| formula | space group | case | theory | remark | specific surface energy [J/m^2] |
|---|---|---|---|---|---|
| PbSi₂₆C₂₇ | F4̄3m | (311) slab | r2SCAN | may be polar | 3.6 |
| Pb₅Bi₂S₈ | C2/m | (111̄) slab | r2SCAN | - | 0.3 |